Task: estimate the r²SCAN+rVV10 on r²SCAN geometries result for an additional W atom in phosphosilicate glass (PSG) containing one P atom for every eight Si atoms (q = +3 e, Fermi level in mid-gap, arithmetic mean over the global-minimum sites of the cells) (remark: not checked against measurements; the glass is a bond-switching model).
Answer: solution energy referenced to bulk W 7.86 eV and solution energy relative to a free tungsten atom -0.49 eV

Task: estimate the r²SCAN + harmonic transition-state theory result for N_i migration in CW2 [P-31m, trigonal] (N on the C site with that C atom displaced, fastest direction, in the (001) plane, 1 bar N2, dilute limit, no compound formation) (remark: not checked against measurements; the lowest interstitial has a host atom off its site, which may take a high barrier to reach; in the undisturbed crystal it would dissolve less, bind to vacancies more strongly and perhaps move faster; one saddle of the network is mostly a move of host atoms, with an assumed prefactor; reaching this path from the most stable site may cost more).
Answer: log₁₀ of the permeability Φ (atoms m⁻¹ s⁻¹) at 100 °C -8.9, log₁₀ of the permeability Φ (atoms m⁻¹ s⁻¹) at 400 °C 2.7 and log₁₀ of the permeability Φ (atoms m⁻¹ s⁻¹) at 800 °C 8.2

Q: What does LAK on r²SCAN+rVV10 geometries give for γ-polytype InSe (R3m) where As occupies 3.12% of the Se sites, dopant density 5.3 × 10²⁰ cm⁻³ (layered bulk, q = 0 dopants in a periodic supercell, site adjacent to 3 In on the −z side of its layer, cell fixed at the host r2SCAN+rVV10 lattice, dopant site 3m, spin-orbit coupling not included) (remark: the same calculation in HSE06 missed its lab check; another form is close in energy, and other methods may prefer it)?
A: The optical mass for E ∥ c in the rigid-band model of the undoped crystal at matched hole density is 0.254 m_e and the optical effective mass in the plane normal to c of the pure host with the Fermi level rigidly shifted to give the same hole density is 1.41 m_e.

Task: estimate the rev-vdW-DF2 on r²SCAN+rVV10 geometries result for one Cs atom on free-standing monolayer 1H-MoTe2 with one Te vacancy in the upper face (remark: not checked against measurements).
Answer: permeation barrier through the sheet from the upper side, relative to the adsorption site where the atom lands 4.78 eV and activation energy for passing through the sheet from below, starting from the landing site 4.14 eV

Task: estimate the rev-vdW-DF2//r²SCAN+rVV10 result for the ligand transfer Cl* + H(Me2amd) → Me2amd* + HCl (Me2amd = N,N'-dimethylacetamidinate), which hands Me2amd to a top Hf atom (originally bonded to 4 O and 3 Cl) on chlorinated monoclinic HfO2(-111), with 9.2 Cl per nm² (1.31 nm² cell) (remark: not checked against measurements; includes the strain of a crowded layer).
Answer: ΔE_ads before reaction (negative if bound) -0.43 eV and energy of reaction from isolated reactants to desorbed products, with the surface in its most stable structure found 0.98 eV

Task: estimate the r²SCAN + T-matrix result for K on Zn's site in wurtzite ZnO [P63mc] (charge -1) (remark: not checked against measurements; the defect's scattering is probably a little low; a charged defect's resonance can depend on the cell's size).
Answer: frequency of the lowest phonon-scattering resonance, sharp or broad, determined from scattering phase shifts 2.0 THz

Task: estimate the rev-vdW-DF2//r²SCAN+rVV10 result for the reaction NH3(g) → NH2* + H* (dissociative adsorption) at the two atoms of one dimer (bare Si and bare Si) on otherwise H-covered 3C-SiC(001)-2×1 (1.52 nm² cell) (remark: not checked against measurements).
Answer: adsorption energy of the reactant before it reacts (negative values mean binding) -1.59 eV and energy change on going from the separated reactants to the product -3.15 eV

Q: What does r²SCAN ΔSCF on r²SCAN+rVV10 geometries give for a surface O atom (bonded to O and 3 Ti; 2.0 Å below the adsorbate-free surface's top heavy atom) beside reacted XeF2 (split into Xe (with no bond to the surface) and 2 × F (on Ti)) on hydroxylated anatase TiO2(001) surface (4.7 terminal OH/nm²) (adsorbate coverage of 0.78 per nm²) (remark: its lab check passed, but had no case like this; the real surface's full reconstruction is left out; other products may be lower)?
A: The O 1s core ionization energy (relative to the vacuum level of the surface with no adsorbate, calibrated using one experimental peak) is 538.19 eV, the O 1s chemical shift referenced to the substrate's own O 1s line is 2.54 eV, the O 1s CLS in the initial-state approximation, relative to the substrate peak is 2.02 eV and the final-state component of the O 1s CLS (referenced to the substrate line) is 0.52 eV.

Task: estimate the HSE06 on r²SCAN geometries result for GaAlAs2 (P-4m2) with Zn on 12.5% of the Ga sites (1.4×10²¹ cm⁻³) (ordered alloy, periodic array of neutral dopants, at the undoped r2SCAN lattice, no spin-orbit coupling) (remark: this method missed its lab check).
Answer: shift of the absorption onset to higher energy on adding as many holes to the rigid bands of the undoped host 0.389 eV, hole optical mass from rigid-band filling of the pure host to the same carrier concentration 0.494 m_e and bare plasma energy for the same number of holes in the rigid bands of the undoped host 1.95 eV

Task: estimate the DFT (r2SCAN) result for the recoil ejection of H2O from the surface of α-quartz SiO2(0001) + 7.0 HF nm⁻² (added to the bare, siloxane-closed surface) (0 K, 1.44 nm² cell, kick of H2O as one unit along the outward surface normal, not covalently bound, O 0.60 Å beneath the topmost atom).
Answer: average intra-group O-H bond length before the kick 0.96 angstrom, O-H distance at its nearest contact with the surface (before the kick) 1.67 Å, sum of Bader charges over the group's atoms prior to recoil 0.04 e and q(O) of the kicked atom (Bader partitioning, before recoil) -1.28 e

Task: estimate the RPBE//rev-vdW-DF2 result for the reaction N2O* → N2* + O* on Pt(111) (remark: not checked against measurements).
Answer: Δ_rE for separately adsorbed species -1.34 eV

Task: estimate the r²SCAN+rVV10 result for a free-standing (111) film of 5 cation layers cut from cubic (fluorite, Fm-3m) CeO2 (with 3 × (O replaced by 2 F) on each face per 51 Å² cell) (remark: not checked against measurements).
Answer: mean effective coordination number CN_eff for cation plane 1 from the top surface and its counterpart from the bottom surface 7.9, mean effective coordination number CN_eff for cation plane 2 from the top surface and its counterpart from the bottom surface 7.9 and mean effective coordination number CN_eff for cation plane 3 from the top surface and its counterpart from the bottom surface 8.0

Task: estimate the DFT (r2SCAN) result for silicon replacing carbon at the Shockley partial of 90° character in C [Fd-3m, cubic] (Burgers vector 1/6⟨112⟩, line along ⟨110⟩, glide plane (111), core structure: glide set, with the double-period reconstruction, one defect per 10.1 Å of line).
Answer: d_min(Si–X) in bulk, X = any neighboring atom, charge state 0 1.72 angstrom, net charge on the silicon atom from Löwdin population analysis, for the bulk defect with total charge 0 1.27 e and V_rel in bulk (charge state 0) 9.0 Å^3

Task: estimate the DD-r²SCAN result for the O–vacancy complex (O_i–V_Ge) in diamond-cubic Ge [Fd-3m, cubic] (spin magnetic moments of 1 and 0 μB in charge states -1 and -2, respectively).
Answer: mass-weighted structural difference ΔQ = (Σ m_i ΔR_i²)^½ between charge states -1 and -2 2.56 amu^½ Å and ΔR_max between charge states -1 and -2 0.14 angstrom

Task: estimate the DD-RSH-CAM result for interstitial O in Ga3AlP4 [P-43m] (an ordered alloy) (remark: a charge may not be stable; a lower state may be missing; this method missed its lab check).
Answer: trap level E_t − E_v (0/2-) 2.17 eV and trap depth E_c − E_t (0/2-) 0.21 eV

Task: estimate the DFT (r2SCAN) result for one bromine atom introduced into the amorphous Ti37Al27C36 structure (in one cell, at the highest saddle of the easiest endless path, with nearby atoms Ti 2.43, Al 2.45, Al 2.52, Ti 2.77 Å away) (remark: a learned potential made the glass).
Answer: approximate partial volume of Br 25.0 Å^3 and largest single-atom displacement in the host matrix (species: Al) 1.22 angstrom